First-principles data

1. Ni2Al3 (space group P-3m1), dissolved Ta, rich limits set by the pure elements or spontaneous vacancies, ignoring other compounds: PBEsol on r2SCAN geometries (remark: the same calculation in r2SCAN missed its lab check; may not be converged with the cell's size; this route is in doubt) equilibrium activation energy for diffusion by the Ni vacancy mechanism, relative to its most stable site (Ni-rich limit) 6.36 eV, activation energy for Ni-vacancy-mediated diffusion at equilibrium under Al-rich conditions, referenced to the most stable site 2.22 eV
2. cubic Ni3Si (space group Pm-3m), bismuth impurity atoms dissolved, element-rich limits at μ_i = μ_i(pure element) or where a vacancy formation energy reaches zero, other compounds neglected: optB86b-vdW on r2SCAN geometries (remark: the same calculation in r2SCAN missed its lab check; this route is in doubt) equilibrium activation energy for diffusion by the Ni vacancy mechanism, relative to its most stable site (Ni-rich limit) 4.69 eV, activation energy for Ni-vacancy-mediated diffusion at equilibrium under Si-rich conditions, referenced to the most stable site 1.68 eV
3. cubic NiSi2 (space group Fm-3m), molybdenum impurity atoms dissolved, element-rich limits at μ_i = μ_i(pure element) or where a vacancy formation energy reaches zero, other compounds neglected: r2SCAN (remark: this method missed its lab check; this route is in doubt) equilibrium activation energy for diffusion by the Ni vacancy mechanism, relative to its most stable site (Ni-rich limit) 5.64 eV, activation energy for Ni-vacancy-mediated diffusion at equilibrium under Si-rich conditions, referenced to the most stable site 4.97 eV